{"formula": "bilayer of GaSe-type GaInSe2 (Se-Ga-In-Se from the bottom) on SnSe2 midway between AbC AccA and AbC BaaB stacking", "case": "site order bottom to top, uppercase = anion, coherently strained layers", "xc": "optB86b-vdW", "remark": "not checked against measurements; sensitive to the choice of valence shells", "energy relative to AbC AccA stacking [meV per unit cell]": 19.55, "interlayer distance between facing atomic planes [Å]": 3.207}
{"formula": "a bilayer of GaSe-type GaInSe2 (Se-In-Ga-Se from the bottom) on ZrSe2 with its upper layer shifted 7/12 of the cell's long diagonal from AbC CbbC stacking", "case": "sites lettered from the bottom, anions in capitals, strained to a common lattice, AbC AccA is at 1/3", "xc": "r²SCAN+rVV10", "remark": "not checked against measurements", "energy relative to AbC AccA stacking [meV per unit cell]": 19.61, "interlayer distance between facing atomic planes [Å]": 3.260, "electrostatic potential difference (vacuum above minus vacuum below) [mV]": 284.0}
{"formula": "a bilayer of GaSe-type Ga2SeTe (Te-Ga-Ga-Se from the bottom) on SnSe2 in AbC BaaB stacking", "case": "sites lettered from the bottom, anions in capitals, strained to a common lattice", "xc": "r²SCAN+rVV10", "remark": "not checked against measurements; rough, as the gap is nearly or fully closed", "energy relative to AbC AccA stacking [meV per unit cell]": 14.11, "interlayer distance between facing atomic planes [Å]": 3.392, "electrostatic potential difference (vacuum above minus vacuum below) [mV]": -130.8, "interlayer shear mode of rigid layers [cm-1]": 12.2, "layer-breathing phonon frequency with the layers treated as rigid [cm-1]": 23.2, "sheet density of electrons donated by the lower layer to the upper layer [×10¹² cm⁻²]": -6.49}
{"formula": "a bilayer of GaSe-type Ga2SSe (Se-Ga-Ga-S from the bottom) on HfS2 in AbC CbbC stacking", "case": "sites lettered from the bottom, anions in capitals, strained to a common lattice", "xc": "HSE06-D3(BJ) on r²SCAN+rVV10 geometries", "remark": "not checked against measurements; sensitive to the layer spacing, which this method didn't relax", "energy relative to AbC AccA stacking [meV per unit cell]": 102.85}
{"formula": "a bilayer of GaSe-type GaInS2 (S-In-Ga-S from the bottom) on SnS2 midway between AbC AccA and AbC BaaB stacking", "case": "sites lettered from the bottom, anions in capitals, strained to a common lattice", "xc": "HSE06-D3(BJ) on r²SCAN+rVV10 geometries", "remark": "not checked against measurements; sensitive to the layer spacing, which this method didn't relax", "energy relative to AbC AccA stacking [meV per unit cell]": 24.90}